Computed values

Crystal; Symmetry; Case; Method; Result
HfVW; P3m1; -; MACE-MPA-0 (machine-learned potential); bulk modulus 153 GPa
MoPt2; Immm, #71; (100)-plane biaxial strain: +0.8%; HISS; lowest optical phonon at the zone centre (negative if imaginary) 112.6 cm⁻¹
SnGeSi6; Cm, #8; -; PBEsol; volume 21.9 Å³ per atom
Sc2ZnGeN4; I-4, #82; (110)-plane biaxial strain: +1.6%; MACE-MPA-0 (machine-learned potential); volume 13.4 Å³ per atom